DFT results

Au1 S2 Sc1 (R-3m, rhombohedral), at T = 300 K; r²SCAN; κ_L along a 6.8 W/(m K); lattice thermal conductivity along the b axis 6.8 W/(m K); lattice thermal conductivity along [001] 9.4 W/(m K)